Relaxed structures from a DFT study of the reaction O-Si(NMe2)3* + NH3 → O-Si(NH2)(NMe2)2* + HNMe2 (co-reactant's ligand exchange; following O-H* + Si(NMe2)4 → O-Si(NMe2)3* + HNMe2; the grafted Si is bonded to one O of the surface) on α-cristobalite SiO2(101) with 4.9 single silanols per nm²

They can include metastable forms, forms that only their symmetry keeps from distorting, and reference structures, such as a clean host or a free molecule. Many lattices were held, and may come from another functional. Learned potentials proposed many of the starting structures, and made any amorphous part.

A slab (6 C, 36 H, 4 N, 64 O and 33 Si atoms), relaxed in r2SCAN+rVV10 with the first 40 atoms held:
143
Lattice="12.8567 0 0 -2.0524 12.6918 0 0 0 25" pbc="T T F"
H 7.08 2.814 6
H 3.353 5.987 6
H -0.375 9.16 6
H 8.755 12.333 6
H 1.73 0.184 6.474
H 10.859 3.357 6.474
H 7.132 6.53 6.474
H 3.405 9.703 6.474
O 5.86 1.102 7.332
O 2.133 4.275 7.332
O 11.262 7.448 7.332
O 7.535 10.621 7.332
Si 6.589 2.542 7.355
Si 2.862 5.715 7.355
Si -0.866 8.888 7.355
Si 8.264 12.061 7.355
Si 2.254 0.294 7.843
O 9.266 0.518 7.774
Si 11.383 3.467 7.843
O 5.539 3.691 7.774
Si 7.656 6.64 7.843
O 1.812 6.864 7.774
Si 3.929 9.813 7.843
O 10.942 10.037 7.774
O 0 2.816 7.898
O 9.129 5.989 7.898
O 5.402 9.162 7.898
O 1.675 12.335 7.898
Si 5.232 0.017 8.345
O 2.383 1.84 8.29
Si 1.505 3.19 8.345
O 11.512 5.013 8.29
Si 10.634 6.363 8.345
O 7.785 8.186 8.29
Si 6.907 9.536 8.345
O 4.058 11.358 8.29
O 7.806 2.577 8.414
O 4.078 5.75 8.414
O 0.351 8.923 8.414
O 9.48 12.096 8.414
Si 9.109 1.721 8.849
Si 10.78 11.242 8.847
O 10.408 2.679 8.865
Si 5.374 4.89 8.863
O 6.681 5.844 8.867
Si 1.649 8.064 8.853
O 2.954 9.018 8.868
O -0.771 12.192 8.867
O 1.542 3.886 9.79
O 10.636 7.003 9.83
O 6.973 10.152 9.826
O 5.228 0.619 9.854
O 8.95 1.139 10.347
O 1.427 7.487 10.346
O 10.567 10.686 10.349
O 5.169 4.328 10.368
O 0.136 2.158 11.147
Si 0.881 3.601 11.221
Si 4.623 0.372 11.335
O 9.176 5.365 11.271
Si 9.986 6.767 11.285
O 5.463 8.52 11.25
Si 6.272 9.925 11.253
O 1.765 11.656 11.332
O 5.28 11.167 11.511
O -0.182 4.764 11.573
O 8.988 7.988 11.648
O 3.613 1.571 11.728
Si 9.435 1.374 11.873
Si 5.641 4.515 11.911
Si 1.921 7.658 11.878
Si 11.076 10.902 11.868
O 10.921 0.79 12.143
O 7.118 3.898 12.122
O 3.401 7.05 12.063
O -0.34 10.216 12.081
O 9.519 2.941 12.242
Si 12.476 1.17 12.328
O 2.054 3.638 12.319
O 5.765 6.081 12.305
O 2.028 9.214 12.301
O -1.618 12.465 12.257
O 5.806 0.347 12.443
Si 8.654 4.3 12.385
O 11.162 6.765 12.395
Si 4.934 7.462 12.37
O 7.416 9.941 12.4
Si 1.196 10.594 12.413
Si -0.391 5.872 12.74
Si 5.114 12.211 12.747
O 8.414 0.561 12.824
Si 3.318 2.745 12.813
O 0.891 6.855 12.836
Si 8.771 9.135 12.769
O 10.003 10.179 12.841
O 4.613 3.724 12.882
O -0.126 1.937 13.75
O 5.19 8.09 13.847
O 8.82 4.938 13.87
O 1.382 11.216 13.884
H 0.817 2.024 14.001
H 5.018 9.033 13.985
O -0.721 5.122 14.148
O 5.016 11.383 14.127
O 2.787 2.171 14.224
H -0.477 4.187 14.2
H 9.725 5.082 14.178
O 8.639 8.526 14.273
H 8.003 7.81 14.388
H 2.963 9.434 14.624
H 5.875 11.342 14.672
H 3.07 1.36 14.768
H 7.93 11.917 14.795
H 5.292 0.069 14.909
H 10.428 11.8 14.881
H 10.906 9.424 15.264
H 7.808 10.357 15.268
H 0.77 0.328 15.436
N 7.382 11.278 15.364
Si 0.96 11.269 15.466
C 2.863 9.215 15.685
C -1.715 12.05 15.677
C 4.897 0.464 15.842
H 2.606 8.151 15.793
N -0.69 11.037 15.801
N 3.446 0.221 15.926
H 5.092 1.542 15.881
H -0.455 8.969 16.102
C -1.249 9.716 16.054
H 3.843 9.373 16.16
N 1.848 10.063 16.272
H 7.492 11.569 16.329
H 10.571 12.153 16.614
H 3.381 12.673 16.672
H 11.063 9.702 17.01
C 2.938 0.745 17.198
H 3.04 1.835 17.211
H 1.887 0.495 17.335
C 1.667 9.842 17.693
H 1.409 8.793 17.902
H 3.503 0.344 18.053
H 0.857 10.466 18.081
H 2.582 10.076 18.257

A slab (6 C, 33 H, 3 N, 64 O and 33 Si atoms), relaxed in r2SCAN+rVV10 with the first 40 atoms held:
139
Lattice="12.8567 0 0 -2.0524 12.6918 0 0 0 25" pbc="T T F"
H 7.08 2.814 6
H 3.353 5.987 6
H -0.375 9.16 6
H 8.755 12.333 6
H 1.73 0.184 6.474
H 10.859 3.357 6.474
H 7.132 6.53 6.474
H 3.405 9.703 6.474
O 5.86 1.102 7.332
O 2.133 4.275 7.332
O 11.262 7.448 7.332
O 7.535 10.621 7.332
Si 6.589 2.542 7.355
Si 2.862 5.715 7.355
Si -0.866 8.888 7.355
Si 8.264 12.061 7.355
Si 2.254 0.294 7.843
O 9.266 0.518 7.774
Si 11.383 3.467 7.843
O 5.539 3.691 7.774
Si 7.656 6.64 7.843
O 1.812 6.864 7.774
Si 3.929 9.813 7.843
O 10.942 10.037 7.774
O 0 2.816 7.898
O 9.129 5.989 7.898
O 5.402 9.162 7.898
O 1.675 12.335 7.898
Si 5.232 0.017 8.345
O 2.383 1.84 8.29
Si 1.505 3.19 8.345
O 11.512 5.013 8.29
Si 10.634 6.363 8.345
O 7.785 8.186 8.29
Si 6.907 9.536 8.345
O 4.058 11.358 8.29
O 7.806 2.577 8.414
O 4.078 5.75 8.414
O 0.351 8.923 8.414
O 9.48 12.096 8.414
Si 9.11 1.722 8.848
Si 10.78 11.241 8.848
O 10.409 2.679 8.866
Si 5.374 4.889 8.862
O 6.679 5.844 8.867
Si 1.649 8.063 8.853
O 2.954 9.019 8.868
O -0.77 12.191 8.867
O 1.544 3.893 9.786
O 10.641 7.002 9.829
O 6.959 10.149 9.832
O 5.231 0.625 9.851
O 8.948 1.139 10.346
O 1.43 7.485 10.346
O 10.566 10.688 10.349
O 5.167 4.314 10.362
O 0.169 2.147 11.145
Si 0.892 3.599 11.221
Si 4.624 0.37 11.328
O 9.171 5.373 11.269
Si 9.988 6.772 11.285
O 5.472 8.503 11.267
Si 6.287 9.903 11.271
O 1.791 11.643 11.324
O -0.18 4.752 11.579
O 8.998 7.998 11.641
O 5.281 11.134 11.56
O 3.606 1.555 11.734
Si 9.462 1.386 11.862
Si 5.649 4.491 11.904
Si 1.927 7.648 11.877
Si 11.083 10.894 11.868
O 10.942 0.796 12.114
O 7.128 3.874 12.102
O 3.405 7.035 12.06
O -0.326 10.209 12.057
O 9.542 2.951 12.229
Si 12.497 1.164 12.326
O 2.075 3.65 12.308
O 5.771 6.055 12.299
O 2.04 9.204 12.303
O -1.604 12.455 12.263
O 5.822 0.362 12.427
Si 8.659 4.299 12.376
O 11.165 6.755 12.395
Si 4.94 7.434 12.373
O 7.426 9.925 12.417
Si 1.206 10.584 12.401
Si -0.388 5.863 12.742
Si 5.136 12.246 12.725
O 8.435 0.579 12.821
Si 3.319 2.739 12.812
O 0.895 6.848 12.834
Si 8.786 9.123 12.791
O 10.023 10.163 12.843
O 4.63 3.695 12.881
O -0.115 1.937 13.744
O 8.802 4.925 13.867
O 5.197 8.036 13.862
O 1.388 11.219 13.868
H 0.826 2.026 14.001
H 5.036 8.975 14.017
O 5.029 11.444 14.146
O 2.771 2.174 14.219
H -0.481 4.178 14.201
O -0.708 5.117 14.153
H 9.699 5.097 14.183
O 8.679 8.486 14.274
H 7.989 7.829 14.418
H 2.991 9.467 14.615
H 3.022 1.351 14.766
H 5.689 11.668 14.806
H 5.219 0.15 14.881
H 10.348 11.701 14.906
H 10.898 9.348 15.248
H 0.688 0.26 15.396
Si 0.931 11.255 15.443
C 2.877 9.239 15.673
C -1.766 11.976 15.666
C 4.823 0.497 15.834
H 2.627 8.172 15.767
N -0.713 10.982 15.752
N 3.38 0.217 15.911
H 4.994 1.577 15.912
H -0.423 8.916 16.023
C -1.234 9.646 16.013
H 3.848 9.395 16.167
N 1.849 10.075 16.254
H 10.561 12.075 16.626
H 3.323 12.689 16.643
H 11.115 9.611 16.987
C 2.857 0.715 17.188
H 2.937 1.808 17.213
H 1.81 0.443 17.316
C 1.643 9.826 17.667
H 1.387 8.772 17.852
H 3.425 0.316 18.04
H 0.824 10.438 18.053
H 2.547 10.053 18.252

A slab (4 C, 29 H, 3 N, 64 O and 33 Si atoms), relaxed in r2SCAN+rVV10 with the first 40 atoms held:
133
Lattice="12.8567 0 0 -2.0524 12.6918 0 0 0 25" pbc="T T F"
H 7.08 2.814 6
H 3.353 5.987 6
H -0.375 9.16 6
H 8.755 12.333 6
H 1.73 0.184 6.474
H 10.859 3.357 6.474
H 7.132 6.53 6.474
H 3.405 9.703 6.474
O 5.86 1.102 7.332
O 2.133 4.275 7.332
O 11.262 7.448 7.332
O 7.535 10.621 7.332
Si 6.589 2.542 7.355
Si 2.862 5.715 7.355
Si -0.866 8.888 7.355
Si 8.264 12.061 7.355
Si 2.254 0.294 7.843
O 9.266 0.518 7.774
Si 11.383 3.467 7.843
O 5.539 3.691 7.774
Si 7.656 6.64 7.843
O 1.812 6.864 7.774
Si 3.929 9.813 7.843
O 10.942 10.037 7.774
O 0 2.816 7.898
O 9.129 5.989 7.898
O 5.402 9.162 7.898
O 1.675 12.335 7.898
Si 5.232 0.017 8.345
O 2.383 1.84 8.29
Si 1.505 3.19 8.345
O 11.512 5.013 8.29
Si 10.634 6.363 8.345
O 7.785 8.186 8.29
Si 6.907 9.536 8.345
O 4.058 11.358 8.29
O 7.806 2.577 8.414
O 4.078 5.75 8.414
O 0.351 8.923 8.414
O 9.48 12.096 8.414
Si 10.776 11.238 8.85
Si 9.109 1.721 8.852
O 10.409 2.679 8.865
Si 5.378 4.89 8.854
O 6.68 5.848 8.865
Si 1.651 8.065 8.853
O 2.953 9.021 8.867
O -0.773 12.189 8.868
O 5.241 0.642 9.837
O 1.533 3.848 9.813
O 10.671 7.012 9.82
O 6.912 10.175 9.828
O 5.188 4.302 10.348
O 10.534 10.664 10.34
O 8.946 1.152 10.355
O 1.462 7.485 10.351
O 0.12 2.147 11.222
O 9.191 5.349 11.207
Si 4.59 0.407 11.295
Si 0.873 3.583 11.254
Si 9.987 6.759 11.252
O 5.466 8.523 11.266
Si 6.256 9.938 11.281
O 1.737 11.687 11.269
O 3.584 1.619 11.649
O -0.17 4.772 11.588
O 8.973 7.968 11.585
O 5.249 11.149 11.634
Si 9.425 1.383 11.887
Si 5.666 4.518 11.882
Si 1.93 7.687 11.889
Si 11.045 10.848 11.863
O -0.345 10.196 12.024
O 7.144 3.914 12.128
O 3.401 7.081 12.148
O 10.897 0.777 12.157
O 5.786 6.089 12.234
O 9.54 2.952 12.256
O 2.033 9.253 12.278
O -1.66 12.408 12.258
O 5.757 0.403 12.418
Si 12.455 1.121 12.373
O 2.036 3.632 12.371
Si 8.685 4.316 12.356
O 11.14 6.761 12.39
Si 4.95 7.462 12.385
O 7.432 9.949 12.391
Si 1.177 10.62 12.351
Si -0.395 5.894 12.736
Si 8.743 9.076 12.746
O 8.362 0.618 12.828
Si 3.338 2.758 12.786
O 4.628 3.742 12.849
O 0.874 6.895 12.832
O 10.016 10.073 12.844
Si 5.063 12.283 12.781
O -0.128 1.809 13.827
O 8.908 5.028 13.811
O 1.31 11.287 13.805
O 5.156 8.095 13.868
H 0.805 1.831 14.107
H 9.815 4.986 14.148
H 6.069 8.252 14.146
O 2.928 2.116 14.208
O -0.739 5.166 14.155
H 8.676 7.405 14.233
O 8.411 8.331 14.156
H -0.378 4.282 14.293
O 4.948 11.658 14.268
H 4.297 10.955 14.459
H 3.507 1.443 14.675
H -0.961 12.072 14.744
H 1.592 8.704 14.889
H 5.376 0.375 15.227
H 3.223 8.156 15.31
Si 1.674 11.389 15.388
N 4.428 0.276 15.583
C 2.387 8.782 15.634
N 2.825 10.173 15.779
H 11.031 10.983 15.836
C -1.044 11.752 15.784
N 0.226 11.23 16.256
H -1.38 12.615 16.379
H 4.392 0.655 16.522
H 1.997 8.386 16.583
H 4.71 9.709 16.582
C 3.827 10.311 16.828
H 4.148 11.35 16.92
C 0.186 10.764 17.627
H -0.553 9.96 17.747
H 3.454 9.968 17.805
H 1.16 10.371 17.929
H -0.087 11.569 18.326

A slab (4 C, 29 H, 3 N, 64 O and 33 Si atoms), relaxed in r2SCAN+rVV10 with the first 40 atoms held:
133
Lattice="12.8567 0 0 -2.0524 12.6918 0 0 0 25" pbc="T T F"
H 7.08 2.814 6
H 3.353 5.987 6
H -0.375 9.16 6
H 8.755 12.333 6
H 1.73 0.184 6.474
H 10.859 3.357 6.474
H 7.132 6.53 6.474
H 3.405 9.703 6.474
O 5.86 1.102 7.332
O 2.133 4.275 7.332
O 11.262 7.448 7.332
O 7.535 10.621 7.332
Si 6.589 2.542 7.355
Si 2.862 5.715 7.355
Si -0.866 8.888 7.355
Si 8.264 12.061 7.355
Si 2.254 0.294 7.843
O 9.266 0.518 7.774
Si 11.383 3.467 7.843
O 5.539 3.691 7.774
Si 7.656 6.64 7.843
O 1.812 6.864 7.774
Si 3.929 9.813 7.843
O 10.942 10.037 7.774
O 0 2.816 7.898
O 9.129 5.989 7.898
O 5.402 9.162 7.898
O 1.675 12.335 7.898
Si 5.232 0.017 8.345
O 2.383 1.84 8.29
Si 1.505 3.19 8.345
O 11.512 5.013 8.29
Si 10.634 6.363 8.345
O 7.785 8.186 8.29
Si 6.907 9.536 8.345
O 4.058 11.358 8.29
O 7.806 2.577 8.414
O 4.078 5.75 8.414
O 0.351 8.923 8.414
O 9.48 12.096 8.414
Si 10.776 11.238 8.85
Si 9.109 1.721 8.852
O 10.409 2.679 8.865
Si 5.377 4.89 8.854
O 6.68 5.848 8.866
Si 1.651 8.065 8.853
O 2.953 9.022 8.867
O -0.773 12.188 8.868
O 5.241 0.642 9.837
O 1.532 3.848 9.813
O 10.671 7.012 9.82
O 6.911 10.176 9.827
O 5.188 4.301 10.348
O 10.534 10.664 10.34
O 8.947 1.153 10.355
O 1.464 7.484 10.351
O 0.12 2.148 11.224
O 9.189 5.351 11.207
Si 4.589 0.41 11.295
Si 0.873 3.585 11.255
Si 9.987 6.761 11.252
O 5.462 8.527 11.266
Si 6.254 9.941 11.28
O 1.733 11.691 11.27
O 3.584 1.624 11.648
O -0.171 4.774 11.589
O 8.972 7.97 11.583
O 5.249 11.154 11.633
Si 9.425 1.385 11.887
Si 5.666 4.52 11.882
Si 1.93 7.689 11.889
Si 11.044 10.848 11.863
O -0.347 10.196 12.025
O 7.143 3.916 12.128
O 10.897 0.779 12.159
O 5.786 6.091 12.229
O 3.4 7.084 12.153
O 9.54 2.955 12.255
O 2.032 9.255 12.275
O -1.661 12.409 12.258
O 5.754 0.405 12.419
Si 12.456 1.122 12.375
O 2.036 3.636 12.37
Si 8.684 4.318 12.356
O 11.138 6.763 12.391
Si 4.951 7.464 12.385
O 7.43 9.951 12.39
Si 1.175 10.622 12.351
Si -0.396 5.896 12.737
Si 8.741 9.078 12.744
O 8.361 0.622 12.828
Si 3.338 2.762 12.785
O 4.628 3.745 12.85
O 0.872 6.898 12.832
O 10.014 10.074 12.844
Si 5.062 12.287 12.782
O -0.126 1.807 13.83
O 8.907 5.029 13.812
O 1.309 11.287 13.805
O 5.163 8.094 13.868
H 0.807 1.83 14.109
H 9.815 4.987 14.149
H 6.078 8.248 14.144
O 2.927 2.118 14.206
O -0.74 5.17 14.156
H 8.677 7.407 14.232
O 8.406 8.331 14.154
H -0.376 4.287 14.296
O 4.947 11.661 14.268
H 4.295 10.961 14.461
H 3.504 1.443 14.673
H -0.961 12.077 14.764
H 1.596 8.706 14.885
H 5.371 0.38 15.227
H 3.231 8.158 15.291
Si 1.676 11.386 15.388
N 4.424 0.277 15.584
C 2.397 8.783 15.623
N 2.834 10.174 15.77
H 11.047 10.935 15.813
C -1.045 11.724 15.792
N 0.233 11.217 16.261
H -1.405 12.559 16.411
H 4.387 0.654 16.524
H 2.016 8.384 16.574
H 4.723 9.717 16.57
C 3.837 10.312 16.819
H 4.15 11.352 16.919
C 0.194 10.71 17.618
H -0.515 9.876 17.706
H 3.465 9.959 17.794
H 1.178 10.347 17.921
H -0.117 11.485 18.335

A slab (4 C, 29 H, 3 N, 64 O and 33 Si atoms), relaxed in r2SCAN+rVV10 with the first 40 atoms held:
133
Lattice="12.8567 0 0 -2.0524 12.6918 0 0 0 25" pbc="T T F"
H 7.08 2.814 6
H 3.353 5.987 6
H -0.375 9.16 6
H 8.755 12.333 6
H 1.73 0.184 6.474
H 10.859 3.357 6.474
H 7.132 6.53 6.474
H 3.405 9.703 6.474
O 5.86 1.102 7.332
O 2.133 4.275 7.332
O 11.262 7.448 7.332
O 7.535 10.621 7.332
Si 6.589 2.542 7.355
Si 2.862 5.715 7.355
Si -0.866 8.888 7.355
Si 8.264 12.061 7.355
Si 2.254 0.294 7.843
O 9.266 0.518 7.774
Si 11.383 3.467 7.843
O 5.539 3.691 7.774
Si 7.656 6.64 7.843
O 1.812 6.864 7.774
Si 3.929 9.813 7.843
O 10.942 10.037 7.774
O 0 2.816 7.898
O 9.129 5.989 7.898
O 5.402 9.162 7.898
O 1.675 12.335 7.898
Si 5.232 0.017 8.345
O 2.383 1.84 8.29
Si 1.505 3.19 8.345
O 11.512 5.013 8.29
Si 10.634 6.363 8.345
O 7.785 8.186 8.29
Si 6.907 9.536 8.345
O 4.058 11.358 8.29
O 7.806 2.577 8.414
O 4.078 5.75 8.414
O 0.351 8.923 8.414
O 9.48 12.096 8.414
Si 9.11 1.722 8.85
Si 10.778 11.239 8.848
O 10.409 2.68 8.863
Si 5.378 4.891 8.851
O 6.679 5.849 8.865
Si 1.649 8.065 8.853
O 2.954 9.019 8.868
O -0.772 12.19 8.867
O 5.25 0.612 9.848
O 1.539 3.844 9.817
O 10.678 7.018 9.816
O 6.894 10.166 9.835
O 8.949 1.155 10.349
O 5.19 4.297 10.343
O 1.438 7.484 10.347
O 10.548 10.667 10.339
O 0.145 2.125 11.219
O 9.184 5.357 11.186
Si 9.987 6.762 11.244
Si 4.617 0.39 11.316
Si 0.88 3.567 11.256
O 5.429 8.551 11.297
Si 6.242 9.958 11.299
O 1.748 11.681 11.344
O 3.605 1.618 11.623
O -0.176 4.743 11.595
O 8.974 7.969 11.578
O 5.269 11.187 11.672
Si 9.438 1.398 11.875
Si 5.681 4.524 11.871
Si 1.915 7.662 11.883
Si 11.056 10.844 11.864
O -0.338 10.185 12.034
O 10.906 0.775 12.13
O 7.154 3.915 12.118
O 3.385 7.033 12.103
O 9.572 2.972 12.227
O 5.795 6.098 12.21
Si 8.696 4.321 12.34
O 2.039 9.219 12.297
O -1.646 12.4 12.278
O 5.767 0.422 12.448
Si 12.461 1.108 12.37
O 2.043 3.619 12.379
O 11.138 6.747 12.384
Si 4.92 7.446 12.368
O 7.421 9.927 12.406
Si 1.183 10.591 12.4
Si 3.364 2.758 12.746
Si -0.404 5.871 12.735
Si 8.744 9.069 12.746
O 8.375 0.67 12.827
O 4.636 3.753 12.839
O 0.868 6.864 12.83
O 10.004 10.081 12.827
Si 5.086 12.318 12.839
O -0.147 1.813 13.822
O 8.913 5.038 13.793
O 5.05 8.03 13.883
O 1.326 11.202 13.891
H 0.77 1.789 14.137
H 9.814 4.985 14.146
O 2.982 2.073 14.177
O -0.749 5.147 14.156
H 8.675 7.376 14.207
H 5.932 8.289 14.181
O 8.464 8.318 14.163
H -0.429 4.243 14.273
O 5.034 11.728 14.321
H 3.483 1.297 14.452
H -1.283 8.637 14.6
H 4.325 11.104 14.643
H 3.513 9.195 14.751
H -1.134 10.379 14.866
C -0.929 9.4 15.306
N 3.236 9.966 15.354
Si 1.597 10.509 15.372
N 0.487 9.242 15.581
H 0.416 7.144 15.706
H 5.125 0.15 15.763
H 11.323 9.313 16.221
C 0.789 8.005 16.275
H 3.658 9.828 16.264
H 1.867 7.884 16.397
C 4.423 0.17 16.603
H 3.863 1.117 16.574
N 1.48 11.716 16.566
H 0.323 7.973 17.272
H 5.023 0.184 17.524
H -0.195 12.59 17.52
H -0.115 10.818 17.584
C 0.483 11.73 17.617
H 0.955 11.793 18.608

A slab (4 C, 29 H, 3 N, 64 O and 33 Si atoms), relaxed in r2SCAN+rVV10 with the first 40 atoms held:
133
Lattice="12.8567 0 0 -2.0524 12.6918 0 0 0 25" pbc="T T F"
H 7.08 2.814 6
H 3.353 5.987 6
H -0.375 9.16 6
H 8.755 12.333 6
H 1.73 0.184 6.474
H 10.859 3.357 6.474
H 7.132 6.53 6.474
H 3.405 9.703 6.474
O 5.86 1.102 7.332
O 2.133 4.275 7.332
O 11.262 7.448 7.332
O 7.535 10.621 7.332
Si 6.589 2.542 7.355
Si 2.862 5.715 7.355
Si -0.866 8.888 7.355
Si 8.264 12.061 7.355
Si 2.254 0.294 7.843
O 9.266 0.518 7.774
Si 11.383 3.467 7.843
O 5.539 3.691 7.774
Si 7.656 6.64 7.843
O 1.812 6.864 7.774
Si 3.929 9.813 7.843
O 10.942 10.037 7.774
O 0 2.816 7.898
O 9.129 5.989 7.898
O 5.402 9.162 7.898
O 1.675 12.335 7.898
Si 5.232 0.017 8.345
O 2.383 1.84 8.29
Si 1.505 3.19 8.345
O 11.512 5.013 8.29
Si 10.634 6.363 8.345
O 7.785 8.186 8.29
Si 6.907 9.536 8.345
O 4.058 11.358 8.29
O 7.806 2.577 8.414
O 4.078 5.75 8.414
O 0.351 8.923 8.414
O 9.48 12.096 8.414
Si 10.776 11.238 8.849
Si 9.109 1.721 8.852
O 10.409 2.679 8.865
Si 5.378 4.89 8.854
O 6.68 5.848 8.866
Si 1.652 8.065 8.853
O 2.953 9.022 8.868
O -0.773 12.189 8.869
O 5.244 0.647 9.835
O 1.531 3.847 9.814
O 10.67 7.01 9.821
O 6.913 10.177 9.827
O 5.187 4.3 10.347
O 1.467 7.481 10.35
O 10.534 10.659 10.338
O 8.947 1.15 10.355
O 0.116 2.152 11.229
O 9.193 5.349 11.213
Si 4.591 0.41 11.292
Si 0.873 3.586 11.257
Si 9.988 6.76 11.255
O 5.471 8.522 11.266
Si 6.258 9.94 11.28
O 1.735 11.692 11.258
O 3.585 1.622 11.649
O -0.166 4.779 11.595
O 8.973 7.968 11.589
O 5.248 11.147 11.634
Si 9.426 1.378 11.887
Si 5.668 4.516 11.881
Si 1.936 7.692 11.885
Si 11.049 10.847 11.859
O -0.342 10.195 12.02
O 7.145 3.91 12.125
O 10.897 0.771 12.157
O 5.789 6.086 12.23
O 3.406 7.085 12.152
O -1.656 12.409 12.248
O 9.542 2.948 12.255
O 2.041 9.259 12.264
Si 1.181 10.624 12.341
O 5.756 0.402 12.416
Si 12.455 1.118 12.374
O 2.037 3.634 12.373
Si 8.686 4.311 12.358
O 11.141 6.765 12.393
Si 4.957 7.461 12.384
O 7.435 9.954 12.389
Si -0.391 5.904 12.74
Si 8.745 9.08 12.746
O 8.362 0.615 12.828
Si 3.34 2.76 12.787
O 0.877 6.907 12.831
O 10.02 10.074 12.843
Si 5.062 12.281 12.782
O 4.63 3.742 12.85
O -0.128 1.793 13.833
O 8.905 5.016 13.817
O 1.321 11.291 13.793
O 5.168 8.091 13.868
H 0.805 1.823 14.11
H 6.083 8.248 14.143
O 2.929 2.117 14.209
H 9.811 4.971 14.157
O -0.73 5.187 14.164
H 8.691 7.423 14.249
O 8.409 8.342 14.159
H -0.342 4.317 14.321
O 4.942 11.656 14.269
H 4.289 10.956 14.461
H 3.504 1.44 14.676
H -0.939 12.142 14.765
H 1.595 8.701 14.858
H 5.365 0.371 15.227
H 3.227 8.15 15.273
Si 1.671 11.378 15.382
N 4.419 0.267 15.587
C 2.39 8.771 15.604
H 11.045 10.948 15.732
N 2.824 10.162 15.765
C -1.046 11.735 15.772
N 0.222 11.205 16.242
H -1.42 12.538 16.424
H 4.387 0.638 16.529
H 1.999 8.362 16.547
H 4.71 9.703 16.57
C 3.82 10.292 16.821
H 4.13 11.332 16.934
H -0.568 9.789 17.589
C 0.15 10.621 17.565
H 3.445 9.928 17.79
H 1.125 10.232 17.867
H -0.171 11.356 18.318

A slab (4 C, 29 H, 3 N, 64 O and 33 Si atoms), relaxed in r2SCAN+rVV10 with the first 40 atoms held:
133
Lattice="12.8567 0 0 -2.0524 12.6918 0 0 0 25" pbc="T T F"
H 7.08 2.814 6
H 3.353 5.987 6
H -0.375 9.16 6
H 8.755 12.333 6
H 1.73 0.184 6.474
H 10.859 3.357 6.474
H 7.132 6.53 6.474
H 3.405 9.703 6.474
O 5.86 1.102 7.332
O 2.133 4.275 7.332
O 11.262 7.448 7.332
O 7.535 10.621 7.332
Si 6.589 2.542 7.355
Si 2.862 5.715 7.355
Si -0.866 8.888 7.355
Si 8.264 12.061 7.355
Si 2.254 0.294 7.843
O 9.266 0.518 7.774
Si 11.383 3.467 7.843
O 5.539 3.691 7.774
Si 7.656 6.64 7.843
O 1.812 6.864 7.774
Si 3.929 9.813 7.843
O 10.942 10.037 7.774
O 0 2.816 7.898
O 9.129 5.989 7.898
O 5.402 9.162 7.898
O 1.675 12.335 7.898
Si 5.232 0.017 8.345
O 2.383 1.84 8.29
Si 1.505 3.19 8.345
O 11.512 5.013 8.29
Si 10.634 6.363 8.345
O 7.785 8.186 8.29
Si 6.907 9.536 8.345
O 4.058 11.358 8.29
O 7.806 2.577 8.414
O 4.078 5.75 8.414
O 0.351 8.923 8.414
O 9.48 12.096 8.414
Si 9.111 1.723 8.848
Si 10.777 11.24 8.846
O 10.41 2.681 8.864
Si 5.377 4.891 8.859
O 6.68 5.846 8.867
Si 1.648 8.066 8.854
O 2.956 9.016 8.869
O -0.772 12.189 8.869
O 5.253 0.63 9.846
O 1.536 3.848 9.812
O 10.676 7.01 9.82
O 6.93 10.136 9.842
O 8.955 1.153 10.348
O 10.529 10.665 10.333
O 5.179 4.318 10.361
O 1.419 7.513 10.357
O 0.157 2.108 11.21
O 9.189 5.331 11.185
Si 9.988 6.738 11.247
O 1.784 11.614 11.234
Si 4.623 0.344 11.307
Si 0.892 3.552 11.253
O 5.47 8.495 11.308
Si 6.272 9.906 11.296
O -0.169 4.719 11.607
O 8.969 7.938 11.59
O 5.291 11.141 11.615
O 3.59 1.53 11.689
Si 9.44 1.383 11.876
Si 5.654 4.502 11.902
Si 1.898 7.663 11.895
Si 11.048 10.832 11.852
O -0.342 10.176 11.993
O 10.912 0.775 12.141
O 7.141 3.913 12.124
O 3.368 7.033 12.08
O 9.55 2.952 12.254
Si 8.684 4.309 12.345
O 5.742 6.064 12.311
Si 1.177 10.597 12.338
O -1.651 12.384 12.277
O 5.773 0.33 12.445
Si 12.471 1.102 12.369
O 2.067 3.594 12.356
O 11.136 6.719 12.388
Si 4.895 7.438 12.399
O 2.011 9.211 12.364
O 7.432 9.895 12.425
Si -0.405 5.848 12.745
O 8.381 0.622 12.81
Si 3.346 2.697 12.79
O 0.861 6.85 12.838
Si 8.761 9.039 12.761
O 10.019 10.056 12.827
Si 5.112 12.249 12.794
O 4.641 3.672 12.856
O -0.119 1.804 13.819
O 8.902 5.034 13.795
O 1.289 11.357 13.756
O 4.953 8.083 13.893
H 0.817 1.845 14.087
H 9.809 4.999 14.133
O 2.885 2.09 14.219
O -0.749 5.122 14.165
H 8.64 7.34 14.202
O 8.528 8.3 14.189
H 5.796 8.451 14.184
H -0.441 4.212 14.268
O 5.108 11.591 14.255
H 4.317 11.126 14.63
H 3.277 1.299 14.672
H -1.176 11.353 14.724
H 3.093 9.442 15.138
H 5.754 0.489 15.238
H 11.157 9.786 15.36
Si 1.54 11.227 15.361
N 3.023 10.365 15.557
C -1.168 10.713 15.608
N 3.805 0.143 15.988
N 0.195 10.438 16.033
C 5.131 0.764 16.086
H 5.026 1.855 16.097
H -1.741 11.225 16.397
H 3.465 10.351 16.467
H 1.945 0.152 16.99
H 5.654 0.468 17.007
H 2.821 1.69 17.017
C 2.935 0.602 17.073
H -0.269 8.735 17.174
C 0.259 9.692 17.273
H 1.295 9.472 17.541
H 3.346 0.356 18.063
H -0.203 10.242 18.108
